Computed values

When the reaction GeF₃(NH₂)⁺(g) → GeF₂(NH₂)(g) + F⁺(g) is calculated with ωB97M-V//ωB97X-D3(BJ) (remark: not checked against measurements), the dissociation energy at 0 K is 11.96 eV. We ran ωB97M-V//ωB97X-D3(BJ) on the gas-phase dissociation HNMe2⁺ → NMe2 + H⁺ (parent molecule: dimethylamine) (remark: not checked against measurements) and found that its dissociation energy at 0 K is 9.18 eV. We ran ωB97M-V//ωB97X-D3(BJ) on ReCl₂⁻(g) → ReCl(g) + Cl⁻(g) (remark: not checked against measurements; a ground state's spin is unsure) and found that its dissociation energy at 0 K is 3.10 eV. We ran ωB97M-V//ωB97X-D3(BJ) on the gas-phase dissociation IrF3(NH2)⁻ → IrF2(NH2) + F⁻ (remark: not checked against measurements) and found that its dissociation energy at 0 K is 3.70 eV. When the gas-phase dissociation SnCl3(StBu)⁻ → SnCl2(StBu)⁻ + Cl is calculated with ωB97M-V//ωB97X-D3(BJ) (remark: not checked against measurements), the dissociation energy at 0 K is 2.07 eV. We ran ωB97M-V//ωB97X-D3(BJ) on the gas-phase dissociation BCl2(NEtMe)⁻ → BCl2 + NEtMe⁻ (remark: not checked against measurements; the ion is at best metastable; a dipole-bound anion wouldn't show in this basis) and found that its dissociation energy at 0 K is 4.08 eV. We ran ωB97M-V//ωB97X-D3(BJ) on the gas-phase dissociation SnMe(NH2)⁻ → SnMe⁻ + NH2 (remark: not checked against measurements) and found that its dissociation energy at 0 K is 2.73 eV. We ran ωB97M-V//ωB97X-D3(BJ) on GeHI⁻(g) → GeI(g) + H⁻(g) (remark: not checked against measurements) and found that its dissociation energy at 0 K is 3.49 eV.